Relaxed structures from a DFT study of Ag at the coincidence interface of Ru(0001) with Ti-terminated TiN(111)

They can include metastable forms and reference structures, such as a clean host or a free molecule. Learned potentials proposed many of the starting structures, and made any amorphous part.

A periodic cell (AgN39Ru95Ti52), relaxed in r2SCAN with the first 42 atoms held:
187
Lattice="10.8172 0 0 -5.4086 9.368 0 5.4086 -3.1227 22.3658" pbc="T T T"
N 11.245 -1.65 18.346
N 12.058 1.209 18.323
N 4.123 1.935 18.346
N 9.988 3.342 18.346
N 8.332 -2.351 18.398
N 14.12 -0.964 18.357
N 6.186 -0.238 18.398
N 9.146 0.509 18.357
N 7.038 2.648 18.37
N 2.091 4.081 18.357
N 4.997 4.837 18.37
N 7.913 5.509 18.37
N 0.021 6.216 18.398
Ti 4.906 -1.505 19.528
Ti 7.875 -0.608 19.528
Ti 10.822 0.037 19.503
Ti 2.873 0.724 19.503
Ti 5.772 1.468 19.542
Ti 11.661 2.865 19.503
Ti 6.649 4.332 19.535
Ti 9.567 5.004 19.542
Ti 1.758 5.74 19.528
Ti 4.608 6.523 19.542
Ti 12.869 -2.195 19.551
Ti 8.705 2.208 19.551
Ti 3.782 3.613 19.551
Ru 5.323 3.512 21.736
Ru 8.022 3.593 21.736
Ru 6.603 5.89 21.736
Ru 10.685 -1.152 21.754
Ru 13.416 -1.059 21.762
Ru 3.972 1.2 21.754
Ru 6.758 1.179 21.762
Ru 9.415 1.167 21.762
Ru 12.058 1.209 21.77
Ru 2.526 3.518 21.762
Ru 10.7 3.578 21.754
Ru 3.865 5.813 21.762
Ru 9.325 6.002 21.762
Ru 8.022 -1.197 21.864
Ru 5.342 -1.083 21.864
Ru 1.175 5.907 21.864
Ru 5.277 0.406 1.531
Ru 7.974 0.436 1.528
Ru 3.95 2.762 1.549
Ru 6.638 2.765 1.521
Ru 9.356 2.78 1.546
Ru -0.084 5.106 1.53
Ru 2.611 5.13 1.529
Ru 5.297 5.125 1.521
Ru 8.008 5.104 1.521
Ru -1.459 7.427 1.528
Ru 1.238 7.454 1.501
Ru 3.934 7.482 1.528
Ru 6.636 7.454 1.546
Ru 2.587 0.4 1.581
Ru 10.683 0.445 1.595
Ru 1.265 2.781 1.582
Ru 3.95 -0.373 3.649
Ru 6.639 -0.359 3.643
Ru 9.327 -0.351 3.648
Ru 5.3 1.979 3.644
Ru 7.99 1.992 3.65
Ru -1.463 4.341 3.642
Ru 3.949 4.334 3.644
Ru 6.645 4.329 3.643
Ru -2.821 6.663 3.641
Ru -0.107 6.67 3.641
Ru 2.587 6.678 3.641
Ru 1.229 -0.363 3.669
Ru -0.118 2.004 3.669
Ru 2.604 1.986 3.672
Ru 1.252 4.348 3.651
Ru 5.282 6.671 3.65
Ru 2.594 0.418 5.782
Ru 5.297 0.425 5.815
Ru 7.987 0.437 5.808
Ru 10.687 0.436 5.791
Ru 1.247 2.78 5.783
Ru 3.956 2.762 5.813
Ru 6.654 2.772 5.822
Ru 9.338 2.791 5.8
Ru -0.117 5.118 5.816
Ru 2.598 5.113 5.814
Ru 5.295 5.108 5.82
Ru 7.989 5.114 5.815
Ru -1.475 7.443 5.812
Ru 3.931 7.448 5.804
Ru 6.633 7.435 5.799
Ru 1.233 7.453 5.815
Ru 12.033 -0.369 7.84
Ru 3.937 -0.367 7.899
Ru 6.649 -0.352 7.931
Ru 9.331 -0.358 7.873
Ru 2.598 1.963 7.893
Ru 5.316 1.982 7.928
Ru 8.028 2.003 7.947
Ru 10.7 2.036 7.858
Ru 1.245 4.331 7.904
Ru 3.949 4.301 7.923
Ru 9.339 4.356 7.923
Ru -0.127 6.678 7.933
Ru 2.585 6.661 7.928
Ru 5.268 6.664 7.942
Ru 7.966 6.677 7.924
Ru 6.644 4.329 7.953
Ru 2.582 0.359 9.967
Ag 10.664 0.514 10.042
Ru 1.327 2.813 9.993
Ru 2.596 5.088 10.048
Ru 5.282 0.353 10.05
Ru 7.939 0.428 10.087
Ru 3.963 2.659 10.068
Ru 6.699 2.773 10.097
Ru 9.397 2.906 10.093
Ru -0.045 5.142 10.071
Ru 5.27 5.066 10.086
Ru 7.962 5.159 10.082
Ru -1.498 7.459 10.066
Ru 1.232 7.456 10.056
Ru 3.854 7.451 10.079
Ru 6.56 7.453 10.068
Ti 5.018 -1.427 12.326
Ti 7.897 -0.741 12.33
Ti 2.983 0.803 12.297
Ti 5.845 1.486 12.282
Ti 8.686 2.149 12.294
Ti 0.727 2.934 12.317
Ti 3.731 3.66 12.29
Ti 6.649 4.332 12.298
Ti 9.518 5.054 12.283
Ti 1.642 5.803 12.322
Ti 4.597 6.459 12.28
Ti 7.528 7.198 12.288
Ti 10.841 -0.099 12.416
N 10.378 1.651 13.443
N 2.463 2.449 13.441
N 9.57 -1.216 13.492
N 12.522 -0.468 13.455
N 4.588 0.259 13.475
N 7.463 0.946 13.496
N 5.387 3.153 13.462
N 8.301 3.828 13.466
N 0.391 4.588 13.481
N 3.313 5.322 13.484
N 6.265 6.013 13.466
N -1.639 6.73 13.486
N 1.244 7.455 13.509
Ti 11.242 -1.686 14.692
Ti 3.323 -0.95 14.663
Ti 6.223 -0.236 14.682
Ti 9.141 0.489 14.681
Ti 12.063 1.216 14.654
Ti 4.153 1.942 14.669
Ti 7.046 2.641 14.678
Ti 9.972 3.357 14.672
Ti 2.072 4.101 14.668
Ti 4.985 4.828 14.676
Ti 7.917 5.524 14.677
Ti 0.002 6.246 14.681
Ti 2.915 6.989 14.682
N 12.907 -2.16 15.917
N 4.987 -1.437 15.935
N 7.892 -0.712 15.938
N 10.816 0.007 15.908
N 2.908 0.733 15.902
N 5.806 1.453 15.924
N 8.719 2.164 15.915
N 11.64 2.892 15.903
N 3.736 3.623 15.91
N 6.65 4.332 15.917
N 9.566 5.042 15.924
N 1.661 5.777 15.935
N 4.577 6.497 15.928
Ti 6.651 -1.915 17.2
Ti 9.563 -1.188 17.172
Ti 12.487 -0.47 17.157
Ti 4.564 0.247 17.168
Ti 7.469 0.969 17.163
Ti 10.392 1.68 17.158
Ti 2.483 2.42 17.153
Ti 5.385 3.14 17.159
Ti 8.315 3.833 17.157
Ti 0.411 4.567 17.169
Ti 3.329 5.302 17.162
Ti 6.25 6.021 17.158
Ti 9.151 6.724 17.164

A periodic cell (AgN39Ru95Ti52), relaxed in r2SCAN with the first 42 atoms held:
187
Lattice="10.8172 0 0 -5.4086 9.368 0 5.4086 -3.1227 22.3658" pbc="T T T"
N 11.245 -1.65 18.346
N 12.058 1.209 18.323
N 4.123 1.935 18.346
N 9.988 3.342 18.346
N 8.332 -2.351 18.398
N 14.12 -0.964 18.357
N 6.186 -0.238 18.398
N 9.146 0.509 18.357
N 7.038 2.648 18.37
N 2.091 4.081 18.357
N 4.997 4.837 18.37
N 7.913 5.509 18.37
N 0.021 6.216 18.398
Ti 4.906 -1.505 19.528
Ti 7.875 -0.608 19.528
Ti 10.822 0.037 19.503
Ti 2.873 0.724 19.503
Ti 5.772 1.468 19.542
Ti 11.661 2.865 19.503
Ti 6.649 4.332 19.535
Ti 9.567 5.004 19.542
Ti 1.758 5.74 19.528
Ti 4.608 6.523 19.542
Ti 12.869 -2.195 19.551
Ti 8.705 2.208 19.551
Ti 3.782 3.613 19.551
Ru 5.323 3.512 21.736
Ru 8.022 3.593 21.736
Ru 6.603 5.89 21.736
Ru 10.685 -1.152 21.754
Ru 13.416 -1.059 21.762
Ru 3.972 1.2 21.754
Ru 6.758 1.179 21.762
Ru 9.415 1.167 21.762
Ru 12.058 1.209 21.77
Ru 2.526 3.518 21.762
Ru 10.7 3.578 21.754
Ru 3.865 5.813 21.762
Ru 9.325 6.002 21.762
Ru 8.022 -1.197 21.864
Ru 5.342 -1.083 21.864
Ru 1.175 5.907 21.864
Ru 5.28 0.407 1.529
Ru 7.978 0.438 1.529
Ru 3.954 2.763 1.548
Ru 6.641 2.766 1.518
Ru -0.079 5.108 1.53
Ru 2.614 5.132 1.532
Ru 5.301 5.125 1.52
Ru 8.013 5.106 1.519
Ru -1.455 7.429 1.528
Ru 1.243 7.455 1.504
Ru 3.938 7.484 1.533
Ru 6.64 7.454 1.549
Ru 2.592 0.401 1.582
Ru 10.685 0.448 1.581
Ru 1.269 2.784 1.582
Ru 9.36 2.783 1.559
Ru 6.649 -0.358 3.643
Ru 5.306 1.982 3.642
Ru 7.998 1.994 3.64
Ru -1.454 4.346 3.642
Ru 3.955 4.338 3.644
Ru 6.651 4.333 3.644
Ru -2.813 6.669 3.641
Ru -0.099 6.675 3.642
Ru 2.595 6.682 3.646
Ru 5.29 6.675 3.646
Ru 1.236 -0.361 3.67
Ru 3.956 -0.371 3.65
Ru 9.336 -0.348 3.655
Ru -0.109 2.004 3.668
Ru 2.61 1.989 3.666
Ru 1.26 4.352 3.66
Ru 2.604 0.421 5.788
Ru 5.31 0.427 5.813
Ru 8 0.44 5.81
Ru 10.699 0.436 5.784
Ru 1.259 2.785 5.785
Ru 3.973 2.77 5.807
Ru 6.659 2.781 5.81
Ru 9.354 2.793 5.802
Ru -0.101 5.126 5.81
Ru 2.604 5.113 5.824
Ru 5.309 5.106 5.82
Ru 7.996 5.12 5.808
Ru -1.462 7.447 5.811
Ru 6.643 7.439 5.808
Ru 1.248 7.459 5.819
Ru 3.945 7.459 5.822
Ru 3.95 -0.363 7.906
Ru 12.043 -0.361 7.863
Ru 6.668 -0.344 7.935
Ru 9.35 -0.329 7.922
Ru 2.622 1.978 7.87
Ru 5.329 1.984 7.921
Ru 8.023 2.01 7.893
Ru 10.734 2.025 7.851
Ru 1.246 4.331 7.945
Ru 3.962 4.31 7.928
Ru 9.357 4.379 7.892
Ru -0.111 6.684 7.934
Ru 2.603 6.669 7.938
Ru 5.287 6.66 7.928
Ru 7.981 6.68 7.924
Ru 6.665 4.332 7.971
Ru 2.559 0.387 9.952
Ru 10.73 0.471 9.953
Ru 1.39 2.752 10.012
Ru 1.261 7.458 10.05
Ru 5.302 0.367 10.06
Ru 8.008 0.441 10.104
Ru 3.99 2.652 10.056
Ru 6.655 2.763 10.093
Ag 9.456 2.883 10.131
Ru 2.609 5.103 10.072
Ru 5.284 5.081 10.089
Ru -0.007 5.23 10.105
Ru 7.949 5.205 10.12
Ru -1.479 7.463 10.071
Ru 3.896 7.515 10.065
Ru 6.549 7.493 10.06
Ti 5.015 -1.432 12.325
Ti 7.88 -0.753 12.328
Ti 10.812 -0.094 12.292
Ti 2.975 0.797 12.3
Ti 5.824 1.484 12.288
Ti 0.747 2.913 12.331
Ti 3.729 3.657 12.284
Ti 6.657 4.327 12.295
Ti 9.518 5.074 12.293
Ti 1.632 5.794 12.334
Ti 4.591 6.452 12.283
Ti 7.519 7.197 12.294
Ti 8.647 2.098 12.384
N 12.511 -0.469 13.43
N 10.368 1.641 13.438
N 2.461 2.445 13.443
N 9.557 -1.22 13.481
N 4.579 0.256 13.476
N 7.454 0.939 13.508
N 5.378 3.152 13.466
N 8.298 3.826 13.469
N 0.389 4.581 13.487
N 3.308 5.314 13.487
N 6.257 6.011 13.463
N -1.646 6.731 13.491
N 1.237 7.451 13.515
Ti 12.042 1.203 14.63
Ti 11.237 -1.679 14.671
Ti 3.326 -0.952 14.666
Ti 6.223 -0.232 14.683
Ti 9.145 0.476 14.679
Ti 4.14 1.939 14.672
Ti 7.039 2.646 14.693
Ti 9.965 3.36 14.674
Ti 2.068 4.095 14.671
Ti 4.979 4.829 14.676
Ti 7.908 5.513 14.675
Ti 0 6.243 14.685
Ti 2.904 6.978 14.685
N 12.899 -2.159 15.91
N 4.982 -1.438 15.936
N 7.89 -0.716 15.94
N 10.813 0.002 15.903
N 2.901 0.73 15.897
N 5.799 1.45 15.927
N 8.717 2.161 15.917
N 11.636 2.885 15.9
N 3.733 3.622 15.913
N 6.646 4.333 15.921
N 9.561 5.04 15.925
N 1.658 5.774 15.939
N 4.577 6.499 15.923
Ti 6.647 -1.915 17.2
Ti 9.563 -1.19 17.168
Ti 12.484 -0.469 17.152
Ti 4.564 0.245 17.171
Ti 7.468 0.968 17.168
Ti 10.391 1.678 17.155
Ti 2.481 2.417 17.153
Ti 5.384 3.138 17.158
Ti 8.315 3.832 17.162
Ti 0.412 4.568 17.171
Ti 3.328 5.301 17.164
Ti 6.248 6.022 17.157
Ti 9.146 6.722 17.163

A periodic cell (AgN39Ru95Ti52), relaxed in r2SCAN with the first 42 atoms held:
187
Lattice="10.8172 0 0 -5.4086 9.368 0 5.4086 -3.1227 22.3658" pbc="T T T"
N 11.245 -1.65 18.346
N 12.058 1.209 18.323
N 4.123 1.935 18.346
N 9.988 3.342 18.346
N 8.332 -2.351 18.398
N 14.12 -0.964 18.357
N 6.186 -0.238 18.398
N 9.146 0.509 18.357
N 7.038 2.648 18.37
N 2.091 4.081 18.357
N 4.997 4.837 18.37
N 7.913 5.509 18.37
N 0.021 6.216 18.398
Ti 4.906 -1.505 19.528
Ti 7.875 -0.608 19.528
Ti 10.822 0.037 19.503
Ti 2.873 0.724 19.503
Ti 5.772 1.468 19.542
Ti 11.661 2.865 19.503
Ti 6.649 4.332 19.535
Ti 9.567 5.004 19.542
Ti 1.758 5.74 19.528
Ti 4.608 6.523 19.542
Ti 12.869 -2.195 19.551
Ti 8.705 2.208 19.551
Ti 3.782 3.613 19.551
Ru 5.323 3.512 21.736
Ru 8.022 3.593 21.736
Ru 6.603 5.89 21.736
Ru 10.685 -1.152 21.754
Ru 13.416 -1.059 21.762
Ru 3.972 1.2 21.754
Ru 6.758 1.179 21.762
Ru 9.415 1.167 21.762
Ru 12.058 1.209 21.77
Ru 2.526 3.518 21.762
Ru 10.7 3.578 21.754
Ru 3.865 5.813 21.762
Ru 9.325 6.002 21.762
Ru 8.022 -1.197 21.864
Ru 5.342 -1.083 21.864
Ru 1.175 5.907 21.864
Ru 5.271 0.408 1.529
Ru 7.967 0.438 1.528
Ru 3.944 2.765 1.546
Ru 6.632 2.768 1.521
Ru 9.349 2.784 1.547
Ru -0.09 5.11 1.533
Ru 2.603 5.134 1.533
Ru 5.29 5.127 1.519
Ru 8.003 5.107 1.52
Ru -1.466 7.429 1.538
Ru 1.232 7.455 1.506
Ru 3.927 7.484 1.539
Ru 2.579 0.401 1.586
Ru 10.676 0.445 1.587
Ru 1.258 2.784 1.589
Ru 6.628 7.456 1.553
Ru 3.944 -0.371 3.646
Ru 6.628 -0.355 3.645
Ru 9.307 -0.348 3.649
Ru 5.289 1.982 3.645
Ru 7.978 1.996 3.644
Ru -1.475 4.344 3.643
Ru 3.937 4.338 3.644
Ru 6.632 4.332 3.645
Ru -2.826 6.664 3.64
Ru 2.578 6.686 3.65
Ru 5.265 6.67 3.643
Ru 1.214 -0.357 3.683
Ru -0.133 2.013 3.663
Ru 2.594 1.996 3.665
Ru 1.239 4.347 3.658
Ru -0.121 6.678 3.652
Ru 2.596 0.436 5.742
Ru 10.643 0.451 5.737
Ru 5.277 0.427 5.821
Ru 7.969 0.438 5.821
Ru 1.225 2.777 5.798
Ru 3.944 2.775 5.808
Ru 6.63 2.781 5.821
Ru 9.323 2.798 5.807
Ru -0.138 5.126 5.814
Ru 2.583 5.118 5.813
Ru 5.274 5.111 5.817
Ru 7.972 5.118 5.814
Ru 6.615 7.42 5.751
Ru -1.499 7.457 5.83
Ru 1.218 7.46 5.821
Ru 3.922 7.461 5.833
Ru 3.928 -0.352 7.936
Ag 11.975 -0.362 7.896
Ru 6.616 -0.342 7.945
Ru 9.279 -0.336 7.947
Ru 2.598 2 7.884
Ru 5.29 1.988 7.936
Ru 7.987 2.018 7.933
Ru 10.654 2.043 7.892
Ru 1.221 4.345 7.903
Ru 3.926 4.309 7.931
Ru 9.312 4.364 7.925
Ru -0.15 6.685 7.939
Ru 2.557 6.664 7.942
Ru 7.955 6.655 7.938
Ru 6.618 4.335 7.963
Ru 5.24 6.625 7.955
Ru 1.254 2.779 9.939
Ru 2.482 0.389 10.043
Ru 5.246 0.363 10.079
Ru 7.941 0.445 10.071
Ru 10.588 0.545 10.064
Ru 3.927 2.67 10.071
Ru 6.656 2.781 10.106
Ru 9.391 2.876 10.072
Ru 2.554 5.084 10.082
Ru 5.236 5.064 10.101
Ru -0.078 5.152 10.071
Ru 7.938 5.158 10.101
Ru -1.52 7.46 10.069
Ru 1.2 7.464 10.07
Ru 3.83 7.49 10.067
Ru 6.495 7.48 10.155
Ti 5.025 -1.436 12.332
Ti 7.91 -0.753 12.334
Ti 10.866 -0.099 12.32
Ti 3.013 0.794 12.301
Ti 5.857 1.484 12.287
Ti 8.716 2.122 12.288
Ti 0.751 2.915 12.302
Ti 3.753 3.659 12.298
Ti 6.667 4.324 12.304
Ti 9.525 5.048 12.286
Ti 1.649 5.798 12.329
Ti 4.612 6.455 12.286
Ti 7.528 7.196 12.289
N 10.397 1.646 13.448
N 2.478 2.444 13.437
N 9.58 -1.216 13.481
N 12.543 -0.469 13.458
N 4.606 0.251 13.488
N 7.48 0.939 13.489
N 5.4 3.148 13.468
N 8.313 3.818 13.464
N 0.4 4.577 13.474
N 3.323 5.319 13.489
N 6.271 6.009 13.468
N -1.631 6.723 13.491
N 1.253 7.454 13.512
Ti 12.074 1.21 14.642
Ti 11.246 -1.681 14.681
Ti 3.342 -0.957 14.671
Ti 6.238 -0.239 14.685
Ti 9.157 0.482 14.67
Ti 4.163 1.939 14.676
Ti 7.062 2.635 14.676
Ti 9.979 3.361 14.671
Ti 2.079 4.096 14.665
Ti 4.993 4.826 14.682
Ti 7.924 5.521 14.681
Ti 0.014 6.242 14.683
Ti 2.918 6.982 14.685
N 12.909 -2.162 15.915
N 4.995 -1.44 15.937
N 7.902 -0.713 15.938
N 10.822 0.005 15.902
N 2.913 0.73 15.902
N 5.815 1.45 15.925
N 8.728 2.161 15.912
N 11.646 2.887 15.898
N 3.741 3.62 15.913
N 6.656 4.329 15.918
N 9.572 5.038 15.923
N 1.667 5.773 15.937
N 4.585 6.498 15.927
Ti 6.652 -1.915 17.2
Ti 9.566 -1.189 17.169
Ti 12.488 -0.471 17.151
Ti 4.567 0.247 17.169
Ti 7.474 0.97 17.163
Ti 10.394 1.677 17.152
Ti 2.486 2.418 17.154
Ti 5.39 3.138 17.159
Ti 8.317 3.831 17.157
Ti 0.415 4.566 17.168
Ti 3.332 5.301 17.162
Ti 6.253 6.022 17.159
Ti 9.154 6.72 17.163

A slab (AgN39Ru96Ti52, net moment 7.4 μB), relaxed in r2SCAN with the first 42 atoms held:
188
Lattice="10.8172 0 0 -5.4086 9.368 0 0 0 33.02" pbc="T T F"
N 9.146 0.509 12.517
N 1.241 1.209 12.483
N 4.123 1.935 12.506
N 7.038 2.648 12.53
N -0.829 3.342 12.506
N 2.091 4.081 12.517
N 4.997 4.837 12.53
N -2.904 5.509 12.53
N 5.836 7.718 12.506
N -2.106 8.404 12.517
N 0.021 6.216 12.559
N 2.923 7.017 12.559
N 0.777 9.129 12.559
Ti 0.005 0.037 13.664
Ti 2.873 0.724 13.664
Ti 5.772 1.468 13.702
Ti 8.705 2.208 13.712
Ti 0.844 2.865 13.664
Ti 3.782 3.613 13.712
Ti 6.649 4.331 13.696
Ti -1.25 5.003 13.702
Ti 1.758 5.74 13.688
Ti 4.608 6.523 13.702
Ti -3.357 7.173 13.712
Ti -0.503 7.863 13.688
Ti 2.466 8.76 13.688
Ru 1.241 1.209 15.93
Ru 3.972 1.2 15.915
Ru 6.758 1.179 15.923
Ru 9.415 1.167 15.922
Ru 2.525 3.518 15.922
Ru 5.323 3.512 15.897
Ru -0.117 3.578 15.915
Ru 8.022 3.593 15.897
Ru 3.865 5.813 15.923
Ru 6.602 5.89 15.897
Ru -1.492 6.002 15.923
Ru 5.276 8.216 15.915
Ru -2.811 8.309 15.922
Ru 1.175 5.907 16.024
Ru 2.613 8.171 16.024
Ru -0.067 8.285 16.024
Ag 0.001 6.255 4.388
Ti 10.809 0.004 6.498
Ti 2.905 0.728 6.499
Ti 5.819 1.449 6.5
Ti 8.731 2.167 6.498
Ti 0.821 2.895 6.495
Ti 3.737 3.611 6.499
Ti 6.648 4.333 6.497
Ti -1.266 5.044 6.522
Ti 1.669 5.771 6.527
Ti 4.567 6.496 6.498
Ti -3.332 7.213 6.493
Ti -0.426 7.948 6.527
Ti 2.486 8.652 6.498
N 4.566 0.258 7.627
N 7.48 0.968 7.619
N -0.423 1.688 7.614
N 2.489 2.41 7.614
N 5.4 3.132 7.618
N 8.305 3.841 7.623
N 0.41 4.57 7.619
N 3.333 5.293 7.627
N 6.234 6.015 7.615
N -1.671 6.731 7.619
N 1.242 7.456 7.622
N 4.151 8.177 7.618
N -3.752 8.892 7.613
Ti 9.143 0.492 8.825
Ti 1.241 1.208 8.818
Ti 4.154 1.925 8.828
Ti 7.064 2.651 8.826
Ti -0.837 3.37 8.831
Ti 2.077 4.092 8.83
Ti 4.985 4.817 8.826
Ti -2.918 5.531 8.83
Ti -0.004 6.252 8.841
Ti 2.905 6.979 8.838
Ti 5.816 7.695 8.826
Ti -2.09 8.41 8.829
Ti 0.823 9.133 8.839
N 10.809 0.006 10.066
N 2.905 0.73 10.068
N 5.811 1.451 10.081
N 8.721 2.165 10.074
N 0.824 2.891 10.067
N 3.739 3.619 10.075
N 6.649 4.331 10.078
N -1.254 5.046 10.082
N 1.661 5.777 10.09
N 4.574 6.498 10.08
N -3.33 7.209 10.073
N -0.422 7.931 10.09
N 2.484 8.656 10.088
Ti 4.563 0.242 11.334
Ti 7.467 0.969 11.331
Ti -0.428 1.68 11.321
Ti 2.483 2.419 11.321
Ti 5.387 3.138 11.324
Ti 8.314 3.834 11.324
Ti 0.416 4.57 11.335
Ti 3.33 5.304 11.332
Ti 6.247 6.022 11.323
Ti -1.665 6.72 11.333
Ti 4.15 8.183 11.333
Ti -3.742 8.895 11.321
Ti 1.241 7.454 11.361
Ru -0.113 2.002 18.044
Ru 2.601 1.983 18.045
Ru 6.647 4.332 18.031
Ru -4.181 9.01 18.045
Ru 5.324 1.983 18.055
Ru 8.02 2.008 18.055
Ru 1.228 4.332 18.074
Ru 3.948 4.305 18.056
Ru -1.475 4.361 18.056
Ru 2.587 6.647 18.111
Ru -2.844 6.682 18.056
Ru -0.136 6.691 18.111
Ru 5.275 6.652 18.056
Ru -1.461 9.025 18.073
Ru 1.264 9.026 18.11
Ru 3.949 9.007 18.073
Ru 1.239 1.209 20.157
Ru 3.947 1.216 20.169
Ru 6.659 1.222 20.175
Ru 9.357 1.213 20.168
Ru 2.592 3.543 20.168
Ru 5.301 3.547 20.166
Ru -0.122 3.551 20.169
Ru 7.999 3.557 20.166
Ru -1.484 5.896 20.176
Ru 1.231 5.887 20.196
Ru 3.949 5.875 20.175
Ru 6.641 5.889 20.166
Ru -2.824 8.238 20.168
Ru -0.115 8.245 20.196
Ru 2.6 8.231 20.195
Ru 5.299 8.227 20.169
Ru -0.113 1.991 22.329
Ru 2.588 1.988 22.329
Ru 5.294 1.99 22.332
Ru 8.002 1.992 22.333
Ru -1.468 4.334 22.333
Ru 1.236 4.329 22.33
Ru 3.94 4.328 22.333
Ru 6.645 4.333 22.321
Ru -2.824 6.678 22.333
Ru -0.118 6.674 22.333
Ru 2.59 6.672 22.333
Ru 5.292 6.674 22.333
Ru -4.174 9.019 22.329
Ru -1.471 9.019 22.33
Ru 1.238 9.019 22.333
Ru 3.945 9.018 22.33
Ru 1.236 1.209 24.47
Ru 3.94 1.21 24.47
Ru 6.645 1.211 24.467
Ru 9.35 1.209 24.469
Ru -0.116 3.55 24.469
Ru 2.588 3.551 24.469
Ru 5.294 3.552 24.467
Ru 7.996 3.552 24.467
Ru -1.47 5.893 24.467
Ru 1.236 5.892 24.472
Ru 3.942 5.893 24.467
Ru 6.645 5.892 24.467
Ru -2.82 8.237 24.469
Ru -0.117 8.236 24.472
Ru 2.59 8.236 24.472
Ru 5.294 8.236 24.47
Ru -0.117 1.99 26.514
Ru 2.59 1.992 26.514
Ru 5.295 1.993 26.515
Ru 7.998 1.992 26.515
Ru -1.47 4.332 26.515
Ru 1.236 4.333 26.513
Ru 3.943 4.332 26.515
Ru 6.646 4.333 26.514
Ru -2.82 6.673 26.515
Ru -0.116 6.676 26.512
Ru 2.588 6.672 26.513
Ru 5.296 6.673 26.515
Ru -4.17 9.015 26.514
Ru -1.466 9.017 26.513
Ru 1.24 9.016 26.513
Ru 3.942 9.016 26.513
